Computed values

We ran r²SCAN on orthorhombic ScCr6Ge6 (Amm2, No. 38) and found that its volume is 15.2 Å³ per atom. We ran r²SCAN+U on trigonal KPbMoF6 (P-31c, No. 163) and found that its ab-plane effective electron mass is 6.2 mₑ and its electron m* (∥ c) is 2.1 mₑ. We ran r²SCAN on LiYCu2As2 (P-3m1) and found that its plasma frequency is 1.58 eV, its rms Fermi velocity ⟨v_F²⟩^(1/2) is 5.75 ×10⁵ m/s, its ρ·λ is 117 ×10⁻¹⁶ Ω m², its ωp,min is 1.56 eV, its maximum plasma frequency is 1.61 eV and its resistivity scaling figure of merit ρλ for the best axis is 112 ×10⁻¹⁶ Ω m². We ran r²SCAN on orthorhombic Pd7Cu2Au3 (Fmmm, No. 69) and found that its R at λ = 450 nm is 56 %, its R at λ = 550 nm is 62 %, its R at λ = 633 nm is 66 % and its R at λ = 650 nm is 66 %. When monoclinic CuSn(PO4)2 (P21/m, No. 11) is calculated with r²SCAN+U, the 3d orbital population per Cu atom (occupied states) is 9.2, the copper 3d band centre (filled states only, valence band top at zero) is -2.83 eV, the 5s orbital population per Sn atom (occupied states) is 0.6, the tin 5s band centre (filled states only, valence band top at zero) is -8.01 eV, the 5p orbital population per Sn atom (occupied states) is 0.9 and the tin 5p band centre (filled states only, valence band top at zero) is -5.41 eV. We ran r²SCAN on rhombohedral La2CoAu (R-3m, No. 166) and found that its 5d orbital population per Au atom (occupied states) is 9.6 and its normalized first moment of the occupied Au 5d projected density of states about EF is -4.86 eV. We ran r²SCAN+U on monoclinic FeCrV4O12 (C2, No. 5) and found that its B/G ratio is 1.74, its longitudinal acoustic velocity is 5.91 km s⁻¹, its transverse sound velocity is 3.37 km s⁻¹, its average sound velocity is 3.75 km s⁻¹, its Debye temperature (ΘD) is 473 K and its theoretical minimum κL is 1.3 W/mK. When triclinic V4O3F9 (P1, No. 1) is calculated with r²SCAN+U, the hole mass 15° off [110] is 4.7 mₑ, the hole mass 13° off [1−10] is 6.3 mₑ and the hole effective mass perpendicular to the ab plane is 29 mₑ. When kieserite-type FeSO4·H2O is calculated with r²SCAN+U, the C46 is 4.6 GPa. When tetragonal Rb2HgSeBr6 (I4/mmm, No. 139) is calculated with r²SCAN+rVV10, the nearest-neighbour bond length d(Hg–Br) is 2.50 Å, the nearest-neighbour bond length d(Se–Br) is 2.58 Å and the nearest-neighbour bond length d(Rb–Br) is 3.94 Å. We ran r²SCAN+U on rhombohedral Li3CrCl6 (R-3, No. 148) and found that its volume is 20.3 Å³ per atom. When trigonal CaPdIrO6 (P-31c, No. 163) is calculated with r²SCAN, the B0 is 109 GPa. When PbGe(BO3)2 (R-3) is calculated with r²SCAN shifted to the HSE06 gap, the n(0) is 1.90, the electronic dielectric constant is 3.62, the n at 589 nm is 1.94, the birefringence in the long-wavelength limit is 0.052, the refractive-index anisotropy at 589 nm is 0.056 and the Abbe number is 40. We ran r²SCAN on cubic ScNiZn2 (F-43m, No. 216) and found that its ratio of absorption cross-section to particle volume for a small sphere suspended in water at wavelengths of 400 to 700 nm is 23 μm²/μm³ and its ratio of absorption cross-section to particle volume for a small sphere suspended in water at wavelengths of 700 to 1350 nm is 5.4 μm²/μm³. When orthorhombic NbWMo2B4 (Amm2, No. 38) is calculated with r²SCAN, the bare Drude plasma energy is 5.60 eV, the minimum principal-axis bare plasma energy ħω_p,min is 5.46 eV, the plasmonic quality factor −ε1/ε2 at 633 nm is 0.19, the fraction of incident sunlight absorbed by an opaque specimen is 37 %, the luminous transmittance T_lum for a 10 nm thin film is 25 % and the bandwidth of hyperbolic dispersion is 0.00 eV. When cubic CaAg5 (F-43m, No. 216) is calculated with r²SCAN, the Vzz(Ca) is 0.00 ×10²¹ V/m². We ran r²SCAN+U on monoclinic MnCrO4 (C2/m, No. 12) and found that its DOS effective mass md* of the conduction band is 3.9 mₑ, its Nc at 300 K is 1.9e+20 cm⁻³, its separation between the lowest conduction band and the next one of the same spin is 0.02 eV, its valence-band hole effective mass is 3.6 mₑ, its effective hole mass for density of states calculations is 4.6 mₑ and its effective density of states in the valence band at 300 K is 2.5e+20 cm⁻³. When tetragonal Ti2Ni3PdAl2 (P-4m2, No. 115) is calculated with r²SCAN, the C11 is 271 GPa, the C12 is 106 GPa, the C13 is 159 GPa, the C33 is 218 GPa, the C44 is 79.6 GPa and the C66 is 35.5 GPa. We ran r²SCAN on tetragonal Li6CuCl8 (I4/mmm, No. 139) and found that its effective hole mass parallel to the ab plane is 1.8 mₑ. We ran r²SCAN on La8NiGa2 (C2/m) and found that its B0 is 38 GPa. We ran r²SCAN on rhombohedral PdPt4S8 (R-3m, No. 166) and found that its plasma frequency is 2.65 eV, its rms Fermi velocity ⟨v_F²⟩^(1/2) is 6.72 ×10⁵ m/s, its ρ·λ is 48.9 ×10⁻¹⁶ Ω m², its ωp,min is 1.89 eV, its maximum plasma frequency is 2.96 eV and its resistivity scaling figure of merit ρλ for the best axis is 40.0 ×10⁻¹⁶ Ω m². When monoclinic Ni7Ge3 (C2/m, No. 12) is calculated with r²SCAN, the C44 is 90.3 GPa, the C55 is 38.6 GPa, the C66 is 91.6 GPa, the C15 is 6.6 GPa, the C25 is 27.7 GPa and the C35 is -13.4 GPa. When rhombohedral NaTl(BH4)2 (R-3m, No. 166) is calculated with r²SCAN shifted to the HSE06 gap + spin-orbit coupling, the no(589 nm) is 1.82 and the refractive index for 589 nm light polarised parallel to the c-axis is 1.83. When tetragonal NbCrPd6 (P4/mmm, No. 123) is calculated with r²SCAN, the volume is 15.1 Å³ per atom. We ran r²SCAN on Sn-119 Mossbauer data on trigonal CaCu8Sn3 (P3m1, No. 156) and found that its mean isomer shift δ with respect to CaSnO3 or SnO2 is 2.14 mm/s. When rhombohedral Ir3Zn2 (R-3m, No. 166) is calculated with r²SCAN, the product of resistivity and electron mean free path along the least favourable axis is 40.9 ×10⁻¹⁶ Ω m². When monoclinic Ca2Au2BiSb (Pm, No. 6) is calculated with r²SCAN+rVV10, the Fermi-level DOS including spin-orbit effects is 0.07 per eV per atom. When tetragonal SmTl (P4/mmm, No. 123) is calculated with r²SCAN (remark: metallic, and in good metals electrons carry most of the heat), the B/G ratio is 3.35, the longitudinal acoustic velocity is 2.82 km s⁻¹, the transverse sound velocity is 1.30 km s⁻¹, the average sound velocity is 1.47 km s⁻¹, the Debye temperature (ΘD) is 144 K and the theoretical minimum κL is 0.33 W/mK. We ran r²SCAN on monoclinic La2ZnSn2 (C2/m, No. 12) and found that its C46 is 1.3 GPa. We ran r²SCAN+rVV10 on NaAgSnI4 (Imma) and found that its iodine 5p band centre (filled states only, valence band top at zero) is -2.05 eV. When tetragonal GdCoIn5 (P4/mmm, No. 123) is calculated with r²SCAN, the formation enthalpy is -0.30 eV/atom. We ran r²SCAN+U+rVV10 on monoclinic Co(NH3)2Cl2 (C2/m, No. 12) and found that its B/G ratio is 2.23, its longitudinal acoustic velocity is 4.31 km s⁻¹, its transverse sound velocity is 2.28 km s⁻¹, its average sound velocity is 2.55 km s⁻¹, its Debye temperature (ΘD) is 346 K and its theoretical minimum κL is 1.0 W/mK.